Rh7Sb6Tb4 (space group Im-3m, #229) by r2SCAN meta-GGA (remark: metallic, and in good metals electrons carry most of the heat) => κ_el at 300 K from the Wiedemann–Franz relation 8.4 W/mK, ratio of bulk to shear moduli (K/G) 2.19, longitudinal sound velocity 4.53 km s⁻¹, transverse acoustic velocity 2.41 km s⁻¹, Debye velocity 2.69 km s⁻¹, T_Debye 297 K, minimal lattice thermal conductivity (k_min) 0.71 W/mK
skutterudite-type nickel triphosphide by r2SCAN meta-GGA (remark: metallic, and in good metals electrons carry most of the heat) => κ_el at 300 K from the Wiedemann–Franz relation 11 W/mK, ratio of bulk to shear moduli (K/G) 1.52, longitudinal sound velocity 7.50 km s⁻¹, transverse acoustic velocity 4.44 km s⁻¹, Debye velocity 4.92 km s⁻¹, T_Debye 596 K, minimal lattice thermal conductivity (k_min) 1.5 W/mK
Au4ScY (space group P4/mmm, #123) by r2SCAN meta-GGA (remark: metallic, and in good metals electrons carry most of the heat) => κ_el at 300 K from the Wiedemann–Franz relation 62 W/mK, ratio of bulk to shear moduli (K/G) 2.57, longitudinal sound velocity 3.73 km s⁻¹, transverse acoustic velocity 1.89 km s⁻¹, Debye velocity 2.12 km s⁻¹, T_Debye 234 K, minimal lattice thermal conductivity (k_min) 0.57 W/mK
CaPt2Zr2 (space group I4/mmm, #139) by r2SCAN meta-GGA (remark: metallic, and in good metals electrons carry most of the heat) => κ_el at 300 K from the Wiedemann–Franz relation 37 W/mK, ratio of bulk to shear moduli (K/G) 3.04, longitudinal sound velocity 4.31 km s⁻¹, transverse acoustic velocity 2.06 km s⁻¹, Debye velocity 2.32 km s⁻¹, T_Debye 242 K, minimal lattice thermal conductivity (k_min) 0.58 W/mK